DFT results

Compound  Symmetry  Case  Functional  Remark  Highest phonon wavenumber at q = 0 (without LO–TO splitting) [cm^-1]
SnGe3S4  Pm  +2.4% biaxial strain in the (001) plane  r2SCAN+rVV10  without LO-TO splitting  332
CaMgAsCl  R-3m  -  LDA  doubtful: it relaxed to a cell whose proportions differ from the given one's by over 8%; without LO-TO splitting  298
W5Nb3  P-4m2  -  PBEsol  without LO-TO splitting  262
Ga3TeSe2  Cm  -  rVV10  without LO-TO splitting  278